First-principles data

## ZnSn$_{2}$O$_{3}$ (Cmm2, #35)
RPBE results
remark: doubtful: it relaxed to a cell whose proportions differ from the given one's by over 8%
E$_{form}$: -1.1 eV per atom

## MoVTaSi$_{6}$ (P2, #3)
DFT (PBE) results
near-Fermi-level density of states (DOS, window half-width ≈ 0.2 eV): 0.404 states/eV per atom

## ordered Hf$_{0.5}$Zr$_{0.5}$F$_{4}$ (P2, #3)
PET-MAD-S 1.6+D3(BJ) (machine-learned potential) results
E$_{form}$: -4.0 eV per atom

## AuAg9In2 (Cmmm), +1.6% uniaxial strain along [100]
r2SCAN meta-GGA results
remark: doubtful
strain-induced change in total energy: 1.617 meV per atom